| Crystal | System | Method | ⁹¹Zr nuclear quadrupole coupling constant (NQCC) [MHz] | Quadrupole asymmetry parameter | net spin within the atom's Voronoi cell [electrons] | Local s-channel spin population (PAW-sphere projection) [electrons] | l = 1 component of the spin population in the atom's PAW sphere [electrons] | Nd↑ − Nd↓ in the atom's PAW sphere [electrons] |
|---|---|---|---|---|---|---|---|---|
| monoclinic ZrO2 | nitrogen dopant on an oxygen site (N(O)), charge +2, spin 1/2, on the O site with 3 Zr at a mean 2.09 Å, about C1 symmetry, nucleus: Zr with 7 O at 2.07 to 2.30 Å, 3.13 Å from the atom with the most spin | DFT-HSE06 | -43.8 | 0.08 | 0.006 | 0.002 | 0.001 | 0.003 |